Calculated properties

InGaBAl3N6 in Cm was studied in PBE (remark: doubtful: the cell and its end members may not have kept one structure), where its energy relative to the composition-weighted average of InGa2Al3N6 and InB2Al3N6 in their P1 forms equals 66.63 meV/atom.